r2SCAN+rVV10 predicts that Hg2MgS2Se (C2, No. 5) has a formation energy of -0.68 eV per atom. r2SCAN gives Ag2PbGeS3Se (P2_1, No. 4) a formation energy of -0.39 eV per atom. PBEsol predicts that BiHfCa2O6 (R3, No. 146) has a formation energy of -2.67 eV per atom. PBEsol gives V2HfC (Cmcm, No. 63) a formation energy of -0.37 eV per atom. PET-OMat-S (machine-learned potential) predicts that Hf2Nb3N4 (P-3m1) has a formation energy of -1.30 eV per atom. rev-vdW-DF2 predicts that ReMoTiSe6 (Cm, No. 8) has a formation energy of -0.69 eV per atom. RPA@PBEsol predicts that Ni7Ta (P-6m2, No. 187) (remark: doubtful: it includes the strain energy of another functional's geometry) has a formation energy of -0.11 eV per atom. MACE-MPA-0 (machine-learned potential) gives SnZrLi8O8 (Amm2, No. 38) a formation energy of -2.24 eV per atom. r2SCAN predicts that InZn2Y2 (P4/mbm, No. 127) has a formation energy of -0.53 eV per atom. HSE06 gives Ir4FeLa2Ge3 (P-4m2, No. 115) (remark: not the ground state) a formation energy of -0.84 eV per atom. LDA predicts that W3Nb2S2Se8 (P3m1, No. 156) (remark: doubtful: it includes the strain energy of another functional's geometry) has a formation energy of -0.61 eV per atom. HSE06 predicts that Zn4Fe3Ru (P4/mmm, No. 123) (remark: doubtful: the cell isn't fully relaxed) has a formation energy of 0.04 eV per atom. PBEsol predicts that Zn4RbP3 (R-3m, No. 166) has a formation energy of -0.28 eV per atom. revTPSS predicts that Sn3Ge2C7 (P3m1) (remark: doubtful: it includes the strain energy of another functional's geometry) has a formation energy of 0.93 eV per atom. r2SCAN+rVV10 gives MoVB2 (Amm2, No. 38) (remark: doubtful: it includes the strain energy of another functional's geometry) a formation energy of -0.74 eV per atom. SevenNet-0 (machine-learned potential) predicts that PtPdRb2O4 (P1, No. 1) has a formation energy of -0.96 eV per atom. HSE06 predicts that Al3Co3Ti2 (P4mm, No. 99) (remark: doubtful: it includes the strain energy of another functional's geometry) has a formation energy of -0.18 eV per atom. PBEsol predicts that Ti6GeSb (Pm-3, No. 200) has a formation energy of -0.45 eV per atom. PET-OMAD-S (machine-learned potential) predicts that AlMg4Se5 (I4/mmm, No. 139) has a formation energy of -1.10 eV per atom. MACE-MPA-0 (machine-learned potential) predicts that Hg3ZnTe4 (P-43m, No. 215) has a formation energy of -0.26 eV per atom. rev-vdW-DF2 predicts that Ti2ZrC3 (Immm, No. 71) (remark: doubtful: it includes the strain energy of another functional's geometry) has a formation energy of -0.91 eV per atom. PET-OMat-S (machine-learned potential) gives SnCoMn (Cmcm, No. 63) a formation energy of 0.00 eV per atom. r2SCAN+D4 predicts that SOCl2 (P21/m) (remark: doubtful: it includes the strain energy of another functional's geometry) has a formation energy of -0.72 eV per atom. PBEsol predicts that MoReGaC (P-3m1) has a formation energy of 0.07 eV per atom.